Crystal; Symmetry; System; Functional; Result
monoclinic Cd5SeS4; P21, monoclinic; -; HSE06; theoretical band gap Eg 2.08 eV
monoclinic FeSbSe(010) slab; P21/c, monoclinic; spin-restricted; r²SCAN+rVV10; VBM depth below vacuum 4.85 eV